Calculated properties

cubic Mg₃HgS₄ (space group P4̄3m), at 4 GPa
functional: GGA-PBEsol
volume: 21.8 Å³/atom

monoclinic MgHfSiO₅ (space group Cc)
functional: r²SCAN
volume: 12.2 Å³/atom